Computed values

r²SCAN gives ZrAl2 [P6/mmm] (-3% uniaxial deformation along [1-100]) a mean transverse strain of 0.803 %.
PET-OMat-S (machine-learned potential) gives Fe3SnAl2 [P4/mmm] a volume of 13.0 Å³/atom.
r2SCAN+rVV10 predicts that CaMnS2O8 [C2/m] has a largest spin moment on one atom of 4.380 μB.
PET-OMat-S (machine-learned potential) gives HfMoSi2C4 [P3m1] an elastic constant C44 of 28.15 GPa and a Poisson's ratio (Hill average) of 0.347.